First-principles data

Calculations on the band of the symmetric C-H stretch of CH2 bonded to two C (one mode per cell) at the reacting site after the step Ru(chd)(CO)3 → Ru(chd)(CO)2* + CO (chd = 1,3-cyclohexadiene) on α-cristobalite SiO2(101) surface with 4.9 single silanol groups per nm² (1.6 nm² surface cell) with r2SCAN+rVV10 (remark: the product may have lower forms) yield an average bond length for the stretching mode of 1.098 Å and a Cartesian spring constant between the bonded atoms along the internuclear axis of 28.5 eV/Å².

With HSE06 hybrid DFT, we obtain for nitrogen replacing oxygen adjacent to hafnium replacing lanthanum in hexagonal La2O3 (charge +1, spin 1/2, on the O site with 6 La at a mean 2.73 Å, about C1 symmetry, nucleus: La with 6 O at 2.36 to 2.77 Å and 1 N at 2.65 Å, 2.65 Å from the atom with the most spin) (remark: this charge is never the stable one; the isotropic part lacks core polarization) a principal ¹³⁹La hyperfine coupling of smallest magnitude of 102 MHz, a middle eigenvalue of the ¹³⁹La hyperfine interaction tensor (ordered by absolute value) of 103 MHz and an eigenvalue of the ¹³⁹La hyperfine interaction tensor with the largest absolute value of 223 MHz.

Calculations on an O atom (bonded to 1 In, 1 Ga and 2 Zn at 1.86 to 2.18 Å) in amorphous In-Ga-Zn-O (In:Ga:Zn = 5:1:6) (quenched sample no. 5, free of defects) with r2SCAN with semicore states (remark: such values missed their lab check; a learned potential made the glass) yield a ¹⁷O NMR quadrupolar coupling parameter C_Q of 3.18 MHz.

Calculations on Si on Al's site next to Si on Al's site in θ-Al2O3 in C2/m (in its lowest form at each charge) with DD-r2SCAN (remark: the pair may not be bound; not checked against measurements) yield a relaxation volume at charge +2, Fermi level at the top of the valence band of -3.1 Å³, a ΔV_rel (q = +2, EF = EC) of 11.4 Å³, a slope of defect formation energy vs. (001) biaxial tensile strain, charge state +2, Fermi level at VBM of 26 meV/% and a dE_f/dε (uniaxial stress ∥ [100], tensile ε > 0, q = +2, EF = E_VBM) of -12 meV/%.

Calculations on iron in an interstitial position in zincblende BAs (defect conc. 1E20/cm3, q = +1, 3 unpaired e⁻, excl. free-carrier scattering) with HSE06 (partly with r2SCAN force constants) + T-matrix and Boltzmann transport (remark: the same calculation in r2SCAN missed its lab check on dopants that give free carriers; leaves out scattering by the defect's spin or reorientation; rough, as its electronic state depends on the k-points) yield an avg. phonon-defect scattering rate (ΔIFC only, f = 1.5 THz) of 0.25 ns⁻¹, an avg. phonon-defect scattering rate (ΔIFC only, f = 2 THz) of 0.93 ns⁻¹, an avg. phonon-defect scattering rate (ΔIFC only, f = 3 THz) of 9.0 ns⁻¹, an avg. phonon-defect scattering rate (ΔIFC only, f = 4 THz) of 56 ns⁻¹, an avg. phonon-defect scattering rate (ΔIFC only, f = 6 THz) of 79 ns⁻¹ and an avg. phonon-defect scattering rate (ΔIFC only, f = 8 THz) of 75 ns⁻¹.

Calculations on a gallium vacancy adjacent to boron replacing gallium in wurtzite GaN in P63mc, no. 186 (most stable geometry for each charge state) with HSE06 hybrid DFT (remark: not checked against measurements) yield a trap level Et − Ev (−1/−2) of 1.88 eV, a ∂(ε(-1/-2) − E_VBM)/∂P of 3 meV/GPa and a rate of change with pressure of EC − ET for the (-1/-2) level of 35 meV/GPa.

Calculations on SiH3CH3* → SiH2CH3* + H* on NiSi(111) (Ni/Si-terminated) with 1.3 nm⁻² of preadsorbed N,N'-diisopropylacetamidinate (1.54 nm² cell, iPr-amd: N,N'-diisopropylacetamidinate) with harmonic transition-state theory on r2SCAN+rVV10//rev-vdW-DF2 (remark: the same calculation in rev-vdW-DF2 missed its lab check on clean surfaces' barriers; an adsorbed state may be short-lived; only an estimate, as no saddle converged) yield a log₁₀ of the forward rate constant kf (s⁻¹) at 200 °C of 11.5, a log₁₀ of the forward rate constant kf (s⁻¹) at 300 °C of 11.5 and a log₁₀ of the forward rate constant kf (s⁻¹) at 400 °C of 11.5.

Calculations on the reaction Al-O + H2 → Al-H + H-O of one molecule with one Al-O bond in Zr2Al2O7 in the amorphous state (minimum encountered when sampling such bonds) with r2SCAN on r2SCAN+rVV10 geometries (remark: the same calculation in r2SCAN+rVV10 missed its lab check on reaction energies; a learned potential made the glass; the search is unsure in glasses with a metal) yield an energy of the product minus that of the free molecule plus the empty glass of 0.89 eV.

Calculations on an O atom (in C2H3O2; bonded to C, and to Ti of the surface) of the adsorbed product of the step OH* + AcOH → OAc* + H2O on anatase TiO2(001) hydroxylated to 4.7 terminal OH groups/nm² (at a coverage of 0.78/nm²) with HSE06 ΔSCF on r2SCAN+rVV10 geometries (remark: the real surface's full reconstruction is left out; the product may have lower forms) yield an O 1s binding energy (referenced to the vacuum level of the adsorbate-free surface, calibrated to one measured line) of 537.43 eV and an O 1s core-level shift with respect to the substrate line of 1.67 eV.

With LAK on r2SCAN geometries, we obtain for a Zn atom (bonded to 4 O at 1.89 to 2.23 Å) in amorphous In-Ga-Zn-O (In:Ga:Zn = 1:2:1) (quenched sample no. 6, free of defects) (remark: such values missed their lab check; a learned potential made the glass) a ⁶⁷Zn NQCC (C_Q) of 27.9 MHz.

Calculations on isolated Ta(ads) on biaxially strained Pt(111) (ε = −3%, compressive) with DFT (PBEsol) (remark: not checked against measurements) yield a lowest hopping diffusion barrier of 0.091 eV.

With HSE06 hybrid DFT, we obtain for Ru on Ti's site in tetragonal SrTiO3 in I4/mcm (charge 0, spin 1, about C1 symmetry, nucleus: O with 1 Ti at 1.92 Å, 1 Ru at 1.99 Å and 2 Sr at 2.66 Å, 1.99 Å from the atom with the most spin) (remark: some of the distortion may be the host's own) an isotropic part of the ¹⁷O hyperfine tensor of -0.11 MHz, an anisotropic ¹⁷O hyperfine coupling constant b (A∥ = a + 2b) of -3.45 MHz, an oxygen-17 quadrupole coupling constant (QCC) of -4.17 MHz, an asymmetry of the EFG tensor of 0.24, a net spin within the atom's Voronoi cell of 0.035 electrons and a p-projected spin magnetization within the atom's PAW sphere of 0.021 electrons.

With CCSD(T)//ωB97X-D3(BJ), we obtain for the gas-phase ion-pair formation e⁻ + Pt(CO)2(CNMe) → Pt(CO)(CNMe)⁻ + CO⁺ + e⁻ (CNMe: methyl isocyanide) (remark: not checked against measurements) a thermodynamic energy threshold E_thr at 0 K of 14.11 eV.

With r2SCAN+rVV10 on rev-vdW-DF2 geometries, we obtain for an ordered monolayer of the phosphonic acid C12H27O3P (R-PO(OH)2 → RPO3H* + H*, R = dodecyl, H* on a surface anion) on uncovered (110) surface of SnO2 with the rutile structure (4.66 molecules/nm², 2 per cell) (remark: not checked against measurements; sensitive to the slab's thickness; not every molecule is bonded to the surface) a per-molecule reaction energy ΔEr (from the uncoated surface and gaseous reactant, ΔEr < 0 favorable) of -3.80 eV.

Calculations on carbon replacing oxygen in monoclinic Ga2O3 (charge -1, spin 1/2, on the O site with 3 Ga at a mean 1.87 Å, about Cs symmetry, nucleus: Ga with 1 C at 1.90 Å and 5 O at 1.97 to 2.24 Å, 1.9 Å from the atom with the most spin) with PBEsol on HSE06 geometries (remark: the isotropic part lacks core polarization) yield a gallium-69 contact hyperfine constant of -196 MHz and a b(⁶⁹Ga) (axial hf term, A∥ = a + 2b) of 6.09 MHz.

With rev-vdW-DF2, we obtain for surface dissociation of AlH2(acac)* into AlH2* and acac* on Al-terminated Ni2Al3(10-11) (acac: acetylacetonate) (remark: this method missed its lab check; a bond is so stretched that an adsorbate may be little more than its pieces; the saddle has no imaginary mode on a rigid slab; the barrier may be far too high, as the path may not begin at the reactant's lowest pose) an activation barrier relative to the adsorbed reactant of 0.84 eV.